Simulation summary

Formula	System	Theory	Remark	Result
layered hexagonal AlN (layers constrained to be planar) with 25% of all cations replaced by B, exclusively in alternate basal planes	no applied stress or strain, modeled with an Al₃₆B₁₂N₄₈ cell	r2SCAN+rVV10	-	V per cation 18.46 Å^3; c/a lattice parameter ratio 1.237
layered hexagonal phase of Al₀.₇₅Sc₀.₂₅N with a lutetium cation fraction of 4.17%, constrained to stay flat	zero external stress, random alloy modelled by one Al₃₄Sc₁₂Lu₂N₄₈ SQS	r2SCAN+rVV10	-	V per cation 21.70 Å^3; c/a lattice parameter ratio 1.257
ZnO in the flat-layer P6_3/mmc-type hexagonal structure (planarity imposed), with Li on 4.17% and In on 4.17% of cation sites	zero external stress, random alloy modelled by one Zn₄₄Li₂In₂O₄₈ SQS	r2SCAN+rVV10	-	V per cation 22.60 Å^3; c/a lattice parameter ratio 1.301
polar Pca2₁ phase of ZrO₂ with 6.25 cat.% Ge	(001) epitaxial film, biaxial strain of -1%, alloy modelled by one Zr₃₀Ge₂O₆₄ SQS, spatially uniform switching via a tetragonal structure	r2SCAN+rVV10	-	volume per cation site at the transition state 33.43 Å^3; calculated energy band gap (at the transition state) 4.47 eV
wurtzite Al0.75Sc0.25N with Ge on 18.8% of the cation sites and compensating vacancies on 6.25% of the cation sites	stress-free, one quasi-random Al24Sc12Ge9N48 cell	r2SCAN+rVV10	-	V per cation 22.76 Å^3; c/a lattice parameter ratio 1.527; average internal cell parameter u, in units of c 0.4046
Gd,Nb-codoped polar orthorhombic ZrO₂ (Pca2₁) with 6.25% Gd and 6.25% Nb on the cation sites	cell relaxed to zero stress, single Zr₂₈Gd₂Nb₂O₆₄ SQS, lowest-energy polarization inversion path found with no imposed uniformity, 32 f.u.	r2SCAN+rVV10	4f levels left out	volume per cation site at the transition state 34.29 Å^3; calculated energy band gap (at the transition state) 3.76 eV
wurtzite-type AlN with zinc substituted on 33.3% and tantalum on 16.7% of the cation sites	cell relaxed to zero stress, single Al₂₄Zn₁₆Ta₈N₄₈ SQS, lowest-energy polarization inversion path found with no imposed uniformity, 48 f.u.	r2SCAN+rVV10	-	volume per cation site at the transition state 23.58 Å^3; axial ratio c/a at the transition state 1.629; calculated energy band gap (at the transition state) 1.62 eV
Pca2₁ ZrO₂ with 6.25% Sc on cation sites, compensated by vacancies on 1.56% of O sites	(111) epitaxial film, biaxial strain of -1%, alloy modelled by one Zr₃₀Sc₂O₆₃ SQS, spatially uniform switching via a tetragonal structure	r2SCAN+rVV10	-	volume per cation site at the transition state 33.57 Å^3; calculated energy band gap (at the transition state) 4.19 eV
charge-compensated La-doped tetragonal ZrO₂ (P42/nmc) with La on 6.25% of cation sites and vacancies on 1.56% of O sites	lattice-matched to the polar phase's (111) plane under -3% biaxial strain, own minimum-energy orientation, cation disorder from a single Zr₃₀La₂O₆₃ SQS	r2SCAN+rVV10	the tetragonal cell is distorted, and is tetragonal only on average	V per cation 35.02 Å^3; mean in-plane stress (tensile positive) 0.2 GPa
Pca2₁ ZrO₂ with 3.12% Sr on cation sites, compensated by vacancies on 1.56% of O sites	lattice-matched to the polar phase's (111) plane under +2% biaxial strain, own minimum-energy orientation, cation disorder from a single Zr₃₁SrO₆₃ SQS	r2SCAN+rVV10	-	V per cation 34.91 Å^3; mean in-plane stress (tensile positive) 5.8 GPa
Al-doped monoclinic ZrO₂ (P21/c) with Al on 6.25% of cation sites and charge-compensating vacancies on 1.56% of O sites	lattice-matched to the polar phase's (001) plane under -1% biaxial strain, own minimum-energy orientation, cation disorder from a single Zr₃₀Al₂O₆₃ SQS	r2SCAN+rVV10	-	V per cation 34.21 Å^3; mean in-plane stress (tensile positive) -4.2 GPa
wurtzite GaN with 8.33% Y on the cation sublattice	(0001) film, -3% biaxial strain, one Ga₄₄Y₄N₄₈ SQS, lowest-barrier unconstrained switching path found, 48 f.u.	r2SCAN+rVV10	-	volume per cation site at the transition state 23.19 Å^3; axial ratio c/a at the transition state 1.739; calculated energy band gap (at the transition state) 2.37 eV